{"compound": "Mn5Si3-type Si₃Zr₅", "system": "Cd_Zr center (15-fold site), sublattice concentration 1/20", "method": "optB88-vdW", "remark": "doubtful: it includes the strain energy of another functional's geometry", "substitution energy [eV]": 1.85}
{"compound": "Y2PTe", "space_group": "P63/mmc", "system": "Sc substituting for Y, 1 in 16", "method": "r2SCAN", "remark": "doubtful: it includes the strain energy of another functional's geometry", "substitution energy [eV]": 0.58}
{"compound": "LiNbO3-type LiO₃U", "system": "Na_Li center, sublattice concentration 1/8", "method": "HSE06", "remark": "doubtful: it includes the strain energy of another functional's geometry", "substitution energy [eV]": 0.68}
{"compound": "tetragonal Br₂Cs", "space_group": "I4/mmm, tetragonal", "system": "(110) facet, 13.8 Å thick", "method": "WC", "CBM depth below vacuum [eV]": 3.57}